Q: What does PET-OMAD-S (machine-learned potential) give for monoclinic CuGe2Sb3 (space group Cc) (P = 1 GPa)?
A: The volume per atom is 27 Å^3/atom.

Q: What does r2SCAN+rVV10 give for hexagonal Ni7AuIn4 (space group P-6m2) (remark: doubtful: it includes the strain energy of another functional's geometry)?
A: The E_f is 0.0 eV atom⁻¹.